Simulation summary

We ran HSE06 on r²SCAN geometries on an O atom (bonded to 1 Ga and 3 Zn; 3.75 Å from the defect) at interstitial H (charge +1; as a hydroxyl; nearest metals Zn at 2.4 Å, Ga at 2.5 Å, Zn at 2.6 Å, Zn at 2.6 Å and Zn at 2.8 Å) in a-Ga-Zn-O (cation ratio Ga:Zn = 1:5) (remark: such values missed their lab check; a learned potential made the glass; includes a lasting rearrangement of the glass; the sign means little, as η is near 1) and found that its quadrupole coupling C_Q of ¹⁷O is 3.10 MHz.
When an O atom (bonded to 1 In, 1 Ga and 1 Zn; 3.01 Å from the defect) at interstitial H (charge +1; as a hydroxyl; nearest metals In at 2.6 Å, In at 2.7 Å, Ga at 2.7 Å, In at 2.8 Å and In at 3.0 Å) in amorphous In-Ga-Zn oxide (In:Ga:Zn = 2:1:2) is calculated with r²SCAN (remark: such values missed their lab check; a learned potential made the glass; the sign means little, as η is near 1), the quadrupole coupling C_Q of ¹⁷O is -3.01 MHz and the field-gradient asymmetry η is 0.95.
When an O atom (bonded to 3 Ga; 3.70 Å from the defect) at interstitial H (charge -1; as H on metal; nearest metals Ga at 1.7 Å, Zn at 1.9 Å, Ga at 2.5 Å, Ga at 2.6 Å and Ga at 3.2 Å) in amorphous In-Ga-Zn oxide (In:Ga:Zn = 1:4:1) is calculated with LAK on r²SCAN geometries (remark: such values missed their lab check; a learned potential made the glass; usually not the lowest form at this charge), the quadrupole coupling C_Q of ¹⁷O is 4.73 MHz.
When an O atom (bonded to 1 In and 2 Ga at 1.84 to 2.15 Å) in a-In-Ga-O (cation ratio In:Ga = 1:5) (defect-free, quenched sample 7) is calculated with r²SCAN with semicore states (remark: such values missed their lab check; a learned potential made the glass), the quadrupole coupling C_Q of ¹⁷O is 5.32 MHz.
We ran r²SCAN on an O atom (bonded to 2 In and 1 Zn; 3.71 Å from the defect) at interstitial H (charge +1; as a hydroxyl; nearest metals In at 2.7 Å, In at 2.8 Å, In at 3.0 Å, Ga at 3.2 Å and Ga at 3.3 Å) in a-InGaZnO4 (low density, 5.53 g/cc) (remark: such values missed their lab check; a learned potential made the glass; includes a lasting rearrangement of the glass) and found that its quadrupole coupling C_Q of ¹⁷O is 5.42 MHz and its field-gradient asymmetry η is 0.18.
When an O atom (bonded to 1 In and 2 Zn; 3.79 Å from the defect) at interstitial H (charge -1; as a hydroxyl; nearest metals Zn at 2.5 Å, Zn at 2.6 Å, In at 2.7 Å, In at 2.8 Å and In at 2.9 Å) in a-In-Zn-O (cation ratio In:Zn = 2:1) is calculated with LAK on r²SCAN geometries (remark: such values missed their lab check; a learned potential made the glass; metals trap two of the electrons, and in HSE06 such forms are almost never as stable as charge +1; includes a lasting rearrangement of the glass), the quadrupole coupling C_Q of ¹⁷O is -2.22 MHz.
We ran LAK on r²SCAN geometries on an O atom (bonded to 2 In and 1 Ga; 3.77 Å from the defect) at an O vacancy holding two H (charge +2; as one H on metal and a hydroxyl; the missing O was bonded to 2 In and 2 Ga; nearest metals Ga at 1.8 Å, Ga at 1.9 Å, In at 2.7 Å, In at 3.2 Å and Ga at 3.5 Å) in a-In-Ga-O (cation ratio In:Ga = 2:1) (remark: such values missed their lab check; a learned potential made the glass; includes a lasting rearrangement of the glass) and found that its quadrupole coupling C_Q of ¹⁷O is 4.08 MHz.
When an O atom (bonded to 1 In, 2 Ga and 1 Zn; 2.78 Å from the defect) at interstitial H (charge -1; as H on metal; nearest metals Ga at 1.7 Å, Ga at 1.9 Å, Ga at 2.8 Å, Ga at 2.9 Å and In at 3.3 Å) in amorphous 3:2:1 indium-gallium-zinc oxide is calculated with LAK on r²SCAN geometries (remark: such values missed their lab check; a learned potential made the glass; usually not the lowest form at this charge), the quadrupole coupling C_Q of ¹⁷O is 2.63 MHz.
When an O atom (bonded to 2 Ga and 1 Zn at 1.83 to 1.95 Å) in a-Ga-Zn-O (cation ratio Ga:Zn = 5:1) (defect-free, quenched sample 7) is calculated with LAK on r²SCAN geometries (remark: such values missed their lab check; a learned potential made the glass), the quadrupole coupling C_Q of ¹⁷O is 4.85 MHz.
We ran HSE06 on r²SCAN geometries on an O atom (bonded to 2 Ga and 1 Zn; to 2 Ga and 2 Zn without the defect; 2.93 Å from the defect) at interstitial H (charge -1; as H on metal; nearest metals Zn at 1.6 Å, Zn at 1.7 Å, Ga at 2.7 Å, Zn at 3.0 Å and Ga at 3.5 Å) in amorphous Ga-Zn oxide (Ga:Zn = 1:2) (remark: such values missed their lab check; a learned potential made the glass; usually not the lowest form at this charge; includes a lasting rearrangement of the glass) and found that its quadrupole coupling C_Q of ¹⁷O is 3.91 MHz.
We ran r²SCAN on an O atom (bonded to 3 In; 2.98 Å from the defect) at an O vacancy holding one H (charge +1; as H on metal; the missing O was bonded to 2 In and 2 Zn; nearest metals Zn at 1.9 Å, In at 2.3 Å, Zn at 2.6 Å, In at 2.7 Å and Zn at 3.1 Å) in a-In-Zn-O (cation ratio In:Zn = 1:2) (remark: such values missed their lab check; a learned potential made the glass) and found that its quadrupole coupling C_Q of ¹⁷O is 4.58 MHz and its field-gradient asymmetry η is 0.36.
When an O atom (bonded to 3 In and 1 Ga; 2.62 Å from the defect) at an O vacancy holding two H (charge 0; as two H on metals; the missing O was bonded to 3 In and 1 Ga; nearest metals Ga at 1.8 Å, In at 2.3 Å, In at 2.4 Å, In at 2.5 Å and In at 3.6 Å) in amorphous 10:1:1 indium-gallium-zinc oxide is calculated with HSE06 on r²SCAN geometries (remark: such values missed their lab check; a learned potential made the glass; includes a lasting rearrangement of the glass), the quadrupole coupling C_Q of ¹⁷O is -1.79 MHz.
When an O atom (bonded to 2 Ga and 1 Zn; 3.50 Å from the defect) at an O vacancy holding one H (charge -1; as H on metal; the missing O was bonded to 1 In, 1 Ga and 1 Zn; nearest metals Zn at 1.7 Å, Ga at 1.9 Å, In at 2.6 Å, Ga at 3.0 Å and Ga at 3.4 Å) in amorphous 1:2:1 indium-gallium-zinc oxide is calculated with HSE06 on r²SCAN geometries (remark: such values missed their lab check; a learned potential made the glass; it may ionize in a larger cell; metals trap two of the electrons, and in HSE06 such forms are almost never as stable as charge +1), the quadrupole coupling C_Q of ¹⁷O is 5.26 MHz.
We ran r²SCAN with semicore states on an O atom (bonded to 2 In and 2 Ga at 1.88 to 2.29 Å) in a-In-Ga-O (cation ratio In:Ga = 3:1) (defect-free, quenched sample 6) (remark: such values missed their lab check; a learned potential made the glass; the sign means little, as η is near 1) and found that its quadrupole coupling C_Q of ¹⁷O is -2.71 MHz.
We ran HSE06 on r²SCAN geometries on an O atom (bonded to 1 Ga and 3 Zn; 3.09 Å from the defect) at an O vacancy with one H 2.2 Å away (charge -1; as H on metal; the missing O was bonded to 2 Ga and 1 Zn; the metals nearest to the vacant site are Ga at 1.2 Å, Zn at 1.9 Å, Ga at 2.4 Å, Ga at 2.7 Å and Zn at 3.1 Å) in amorphous Ga-Zn oxide (Ga:Zn = 2:1) (remark: such values missed their lab check; a learned potential made the glass; metals trap two of the electrons) and found that its quadrupole coupling C_Q of ¹⁷O is -1.84 MHz.
When an O atom (bonded to 4 In; 2.65 Å from the defect) at an O vacancy with one H 3.7 Å away (charge -1; as H on metal; the missing O was bonded to 4 In; the metals nearest to the vacant site are Ga at 1.7 Å, In at 1.7 Å, In at 1.8 Å, In at 3.2 Å and Zn at 3.6 Å) in amorphous 4:1:1 indium-gallium-zinc oxide is calculated with LAK on r²SCAN geometries (remark: such values missed their lab check; a learned potential made the glass; it may ionize in a larger cell; metals trap two of the electrons, and in HSE06 such forms are almost never as stable as charge +1), the quadrupole coupling C_Q of ¹⁷O is -1.52 MHz.
When an O atom (bonded to 2 In and 2 Zn at 1.97 to 2.23 Å) in amorphous 2:1:3 indium-gallium-zinc oxide (defect-free, quenched sample 5) is calculated with r²SCAN with semicore states (remark: such values missed their lab check; a learned potential made the glass; the sign means little, as η is near 1), the quadrupole coupling C_Q of ¹⁷O is -1.07 MHz.
We ran r²SCAN on an O atom (bonded to 2 In and 1 Ga; 2.95 Å from the defect) at an O vacancy with one H 2.7 Å away (charge -1; as H on metal; the missing O was bonded to 2 In and 2 Zn; the metals nearest to the vacant site are In at 1.7 Å, Zn at 1.9 Å, In at 2.0 Å, Zn at 2.7 Å and Ga at 3.6 Å) in amorphous 5:1:6 indium-gallium-zinc oxide (remark: such values missed their lab check; a learned potential made the glass; it may ionize in a larger cell; metals trap two of the electrons, and in HSE06 such forms are almost never as stable as charge +1) and found that its quadrupole coupling C_Q of ¹⁷O is 5.12 MHz and its field-gradient asymmetry η is 0.34.
When an O atom (bonded to 1 In and 3 Zn; 3.74 Å from the defect) at interstitial H (charge +1; as a hydroxyl; nearest metals Zn at 2.2 Å, Zn at 2.4 Å, Zn at 2.5 Å, Zn at 2.6 Å and Zn at 3.0 Å) in a-In-Zn-O (cation ratio In:Zn = 1:5) is calculated with HSE06 on r²SCAN geometries (remark: such values missed their lab check; a learned potential made the glass; includes a lasting rearrangement of the glass), the quadrupole coupling C_Q of ¹⁷O is -0.89 MHz.
We ran HSE06 on r²SCAN geometries on an O atom (bonded to 2 Ga and 1 Zn; 3.69 Å from the defect) at an O vacancy holding one H (charge +1; as H on metal; the missing O was bonded to 1 Ga and 3 Zn; nearest metals Ga at 1.7 Å, Zn at 2.0 Å, Zn at 2.1 Å, Zn at 2.6 Å and Zn at 3.4 Å) in amorphous 1:3:6 indium-gallium-zinc oxide (remark: such values missed their lab check; a learned potential made the glass) and found that its quadrupole coupling C_Q of ¹⁷O is 6.30 MHz.
We ran LAK on r²SCAN geometries on an O atom (bonded to 2 In and 1 Zn; 3.59 Å from the defect) at an O vacancy holding one H (charge +1; as H on metal; the missing O was bonded to 1 In and 2 Zn; nearest metals Zn at 1.8 Å, In at 2.1 Å, Zn at 2.4 Å, Zn at 3.4 Å and Zn at 3.5 Å) in a-In-Zn-O (cation ratio In:Zn = 1:1) (remark: such values missed their lab check; a learned potential made the glass; the structure isn't a minimum in HSE06) and found that its quadrupole coupling C_Q of ¹⁷O is 3.29 MHz.
When an O atom (bonded to 1 Ga and 3 Zn; 3.58 Å from the defect) at an O vacancy holding one H (charge +1; as H on metal; the missing O was bonded to 2 Ga and 1 Zn; nearest metals Ga at 1.8 Å, Zn at 2.0 Å, Ga at 2.8 Å, Ga at 3.5 Å and Ga at 3.6 Å) in a-Ga-Zn-O (cation ratio Ga:Zn = 1:1) is calculated with r²SCAN (remark: such values missed their lab check; a learned potential made the glass; the sign means little, as η is near 1), the quadrupole coupling C_Q of ¹⁷O is -3.52 MHz and the field-gradient asymmetry η is 0.90.
When an O atom (bonded to 2 In and 2 Zn; 2.35 Å from the defect) at interstitial H (charge -1; as a hydroxyl; nearest metals Zn at 2.5 Å, In at 2.5 Å, Zn at 2.6 Å, In at 2.7 Å and Zn at 2.7 Å) in amorphous In-Zn oxide (In:Zn = 1:3) is calculated with r²SCAN (remark: such values missed their lab check; a learned potential made the glass; it may ionize in a larger cell; metals trap two of the electrons, and in HSE06 such forms are almost never as stable as charge +1; the sign means little, as η is near 1), the quadrupole coupling C_Q of ¹⁷O is -2.24 MHz and the field-gradient asymmetry η is 0.90.
When an O atom (bonded to 3 Ga; 2.52 Å from the defect) at an O vacancy (charge +2; the missing O was bonded to 3 Ga; nearest metals Ga at 1.8 Å, Ga at 2.5 Å, Ga at 2.5 Å, Ga at 2.5 Å and Ga at 3.1 Å) in Ga2O3 in the amorphous state is calculated with r²SCAN (remark: such values missed their lab check; a learned potential made the glass; includes a lasting rearrangement of the glass), the quadrupole coupling C_Q of ¹⁷O is 5.97 MHz and the field-gradient asymmetry η is 0.08.
When an O atom (bonded to 1 In and 2 Zn; to 1 In and 3 Zn without the defect; 3.45 Å from the defect) at an O vacancy with one H 3.9 Å away (charge -1; as H on metal; the missing O was bonded to 2 Ga and 1 Zn; the metals nearest to the vacant site are Zn at 1.2 Å, Ga at 1.8 Å, Ga at 2.2 Å, Zn at 3.1 Å and Zn at 3.6 Å) in amorphous 1:3:2 indium-gallium-zinc oxide is calculated with LAK on r²SCAN geometries (remark: such values missed their lab check; a learned potential made the glass; metals trap two of the electrons, and in HSE06 such forms are almost never as stable as charge +1; includes a lasting rearrangement of the glass), the quadrupole coupling C_Q of ¹⁷O is -5.37 MHz.
When an O atom (bonded to 1 In and 2 Ga at 1.82 to 2.17 Å) in amorphous 2:3:1 indium-gallium-zinc oxide (defect-free, quenched sample 8) is calculated with LAK on r²SCAN geometries (remark: such values missed their lab check; a learned potential made the glass), the quadrupole coupling C_Q of ¹⁷O is 4.28 MHz.
We ran r²SCAN on an O atom (bonded to 2 In and 1 Zn; 3.59 Å from the defect) at an O vacancy holding two H (charge +2; as one H on metal and a hydroxyl; the missing O was bonded to 2 In and 2 Zn; nearest metals In at 1.9 Å, Zn at 2.1 Å, Zn at 2.2 Å, In at 2.6 Å and Zn at 3.7 Å) in amorphous In-Ga-Zn oxide (In:Ga:Zn = 5:1:3) (remark: such values missed their lab check; a learned potential made the glass) and found that its quadrupole coupling C_Q of ¹⁷O is 4.64 MHz and its field-gradient asymmetry η is 0.34.
When an O atom (bonded to 4 In at 2.13 to 2.40 Å) (the higher in coupling of 2 such) in amorphous In-Zn oxide (In:Zn = 5:1) (defect-free, quenched sample 5) is calculated with LAK on r²SCAN geometries (remark: such values missed their lab check; a learned potential made the glass), the quadrupole coupling C_Q of ¹⁷O is 3.33 MHz.
We ran LAK on r²SCAN geometries on an O atom (bonded to 2 In and 2 Zn at 1.95 to 2.39 Å) in amorphous 3:1:1 indium-gallium-zinc oxide (defect-free, quenched sample 8) (remark: such values missed their lab check; a learned potential made the glass; the sign means little, as η is near 1) and found that its quadrupole coupling C_Q of ¹⁷O is 3.28 MHz.
When an O atom (bonded to 3 Ga at 1.82 to 1.92 Å) in a-In-Ga-O (cation ratio In:Ga = 1:2) (defect-free, quenched sample 5) is calculated with r²SCAN with semicore states (remark: such values missed their lab check; a learned potential made the glass), the quadrupole coupling C_Q of ¹⁷O is 5.09 MHz.
When an O atom (bonded to 4 In; 3.98 Å from the defect) at an O vacancy holding one H (charge +1; as H on metal; the missing O was bonded to 4 In; nearest metals In at 2.3 Å, In at 2.4 Å, In at 2.5 Å, In at 2.5 Å and In at 3.0 Å) in In2O3 in the amorphous state is calculated with r²SCAN (remark: such values missed their lab check; a learned potential made the glass), the quadrupole coupling C_Q of ¹⁷O is 1.93 MHz and the field-gradient asymmetry η is 0.51.